Computed values

LuGaO [#129] / PET-MAD, harmonic, on a structure that the potential relaxed and DFT didn't / wavenumber of the lowest-lying q = 0 optical phonon computed with an ML potential (negative for an unstable mode): 48 1/cm / maximum phonon frequency at Γ from a machine-learned interatomic potential (no NAC): 570 1/cm / phonon ω_min over cell-doubling q (ML potential, < 0 if imaginary): 29 1/cm / wavenumber of the largest imaginary mode from a machine-learned force field (written as negative, 0 if absent): 0 1/cm / highest phonon frequency from a machine-learned interatomic potential: 625 1/cm / MLIP-predicted mean phonon wavenumber: 222 1/cm
BaSr3Pt5 [Cmcm] / PET-MAD, harmonic, on a structure that the potential relaxed and DFT didn't / wavenumber of the lowest-lying q = 0 optical phonon computed with an ML potential (negative for an unstable mode): 21 1/cm / maximum phonon frequency at Γ from a machine-learned interatomic potential (no NAC): 165 1/cm / phonon ω_min over cell-doubling q (ML potential, < 0 if imaginary): 12 1/cm / wavenumber of the largest imaginary mode from a machine-learned force field (written as negative, 0 if absent): 0 1/cm / highest phonon frequency from a machine-learned interatomic potential: 171 1/cm / MLIP-predicted mean phonon wavenumber: 97 1/cm
MgRu2Se5 [#36] / PET-MAD, harmonic, on a structure that the potential relaxed and DFT didn't / wavenumber of the lowest-lying q = 0 optical phonon computed with an ML potential (negative for an unstable mode): 21 1/cm / maximum phonon frequency at Γ from a machine-learned interatomic potential (no NAC): 344 1/cm / phonon ω_min over cell-doubling q (ML potential, < 0 if imaginary): -46 1/cm / wavenumber of the largest imaginary mode from a machine-learned force field (written as negative, 0 if absent): -46 1/cm / highest phonon frequency from a machine-learned interatomic potential: 344 1/cm
CsLi3TiS4 [#160] / a learned potential, harmonic, on a structure that the potential relaxed and DFT didn't / wavenumber of the lowest-lying q = 0 optical phonon computed with an ML potential (negative for an unstable mode): 83 1/cm / maximum phonon frequency at Γ from a machine-learned interatomic potential (no NAC): 489 1/cm / phonon ω_min over cell-doubling q (ML potential, < 0 if imaginary): 21 1/cm / wavenumber of the largest imaginary mode from a machine-learned force field (written as negative, 0 if absent): 0 1/cm / highest phonon frequency from a machine-learned interatomic potential: 511 1/cm / MLIP-predicted mean phonon wavenumber: 220 1/cm